DFT results

TiB2 (P6/mmm), dissolved Ir, rich limits set by the pure elements or spontaneous vacancies, ignoring other compounds
functional: RPBE on r2SCAN geometries
remark: the same calculation in r2SCAN missed its lab check; may not be converged with the cell's size; this route is in doubt
equilibrium activation energy for diffusion by the Ti vacancy mechanism, relative to its most stable site (Ti-rich limit): 9.79 eV
equilibrium activation energy Q for diffusion via Ti vacancies in the B-rich limit, measured from its lowest-energy site: 6.30 eV

amorphous mixed oxide of indium, gallium and zinc in the atomic proportions 3:1:1, O atom (bonded to 3 In and 1 Zn; 3.98 Å from the defect) at interstitial H (charge +1; as a hydroxyl; nearest metals Zn at 2.4 Å, In at 2.6 Å, In at 2.7 Å, In at 2.8 Å and In at 3.4 Å)
functional: r2SCAN meta-GGA
remark: such values missed their lab check; a learned potential made the glass
¹⁷O quadrupolar coupling constant C_Q: -2.04 MHz
η (EFG): 0.66

amorphous Ga2O3, Ga atom (bonded to 5 O; 3.14 Å from the defect) at an O vacancy holding two H (charge 0; as two H on metals; the missing O was bonded to 3 Ga; nearest metals Ga at 1.6 Å, Ga at 2.0 Å, Ga at 2.1 Å, Ga at 3.0 Å and Ga at 3.6 Å)
functional: r2SCAN meta-GGA
remark: not checked against measurements; a learned potential made the glass; with the core hole its sign may differ
Ga 1s binding energy shift without final-state effects, relative to the Ga average in the defect-free film: -0.10 eV
initial-state ΔBE(Ga 1s) vs. the same atom without the defect: 0.00 eV

amorphous ZrF4, reaction Zr(acac)4* → Zr vacancy + Zr(acac)4(g) at a top Zr atom (originally bonded to 6 F), 1.39 nm² cell
functional: rev-vdW-DF2//r2SCAN+rVV10
remark: not checked against measurements; a state may be metastable; crowded by its periodic images; one site of one small amorphous model
desorption energy (E_des) of the etch product: 1.98 eV

amorphous mixed oxide of indium, gallium and zinc in the atomic proportions 4:1:1, O atom (bonded to 4 In and 1 Zn; 3.10 Å from the defect) at an O vacancy (charge 0; the missing O was bonded to 4 In; nearest metals In at 1.9 Å, In at 2.2 Å, In at 2.3 Å, In at 2.7 Å and In at 3.9 Å)
functional: r2SCAN meta-GGA
remark: such values missed their lab check; a learned potential made the glass
¹⁷O quadrupolar coupling constant C_Q: -1.18 MHz
η (EFG): 0.11

α-cristobalite SiO2(101) with a single-silanol density of 4.9 nm⁻², band of the Si-O stretch of O bonded to Hf and Si (one mode per cell) at the reacting site after the step O-H* + Hf(MeCp)2Me(OMe) → O-Hf(MeCp)2(OMe)* + CH4, 1.6 nm² supercell
functional: DFT (PBEsol)
remark: another conformer than in r2SCAN+rVV10; the product may have lower forms
average length of the stretching bonds: 1.609 Å

the aqueous conversion of [Cu(NH2OH)3(H2O)3]²⁺ (octahedral, doublet, ligand bound by 1 O on N and 2 amine N, protonated at O on N ×2 and amine N) to [Cu(NH2OH)3(H2O)2]²⁺ (square pyramidal, doublet, ligand bound by 1 O on N and 2 amine N, protonated at O on N ×2 and amine N), balanced by liquid water; ligand, in any protonation state: hydroxylamine
functional: PBE0-D3(BJ)/SMD//B3LYP-D4 with no outer waters
remark: not checked against measurements
ΔG°(25 °C): 1.1 kJ/mol

C (Fd-3m), Ge on C's site next to interstitial C, in its lowest form at each charge
functional: r2SCAN meta-GGA
remark: the spin is unsure
E(−1/0) - E_VBM: 2.58 eV
pressure dependence of the (0/-1) level above EV, d(ET − EV)/dP: 0 meV/GPa
pressure coefficient of the energy separation from the (0/-1) level up to the CBM: 5 meV/GPa

(100) ScF3 at the fivefold site, reaction Sc(N2H4)* + N2H4(g) → Sc(N2H4)2* at a top Sc atom (originally bonded to 5 F), surface unit cell of 1.62 nm²
functional: ωB97M-V//r2SCAN+rVV10
remark: not checked against measurements; a state may be metastable; includes a rearrangement of the surface
ligand-uptake reaction energy: -1.16 eV

zincblende Si0.5Ge0.5, boron–fluorine defect pair (B_Ge–F_i), an ordered alloy, charge -1, spin 1/2, about Cs symmetry, nucleus: Si with 4 Ge at 2.35 to 2.40 Å, 2.35 Å from the atom with the most spin
functional: DD-PBE0 on HSE06 geometries
remark: this charge is never the stable one; probably depends on the cell's size
∫(ρ↑ − ρ↓) dV over the atom's Voronoi cell: 0.037 electrons

fluorinated α-Al2O3(0001) with 10.2 F/nm², ligand transfer F* + B(CH3)3 → CH3* + BF(CH3)2, which hands CH3 to a top Al atom (originally bonded to 2 O and 2 F), surface unit cell of 1.37 nm²
functional: HSE06-D3(BJ)//r2SCAN+rVV10
remark: r2SCAN+rVV10 missed its lab check on barriers; the starting site has a lower form
reaction barrier with respect to the adsorbed reactant: 0.35 eV
energy of the transition state relative to the isolated reactants: 0.01 eV
reverse activation energy from the adsorbed products: 0.22 eV

Mo (molybdenum) (No. 229), ordered alloy with Mg substituting for 1 of 16 Mo atoms, Mo15Mg (Pm-3m), neutral cell, [100] uniaxial tension with lateral and shear stresses relaxed
functional: r2SCAN meta-GGA
strain energy at 13.6% tensile strain: 218.7 meV per atom
strain energy at 15% tensile strain: 253.6 meV per atom
strain energy at 17.5% tensile strain: 310.6 meV per atom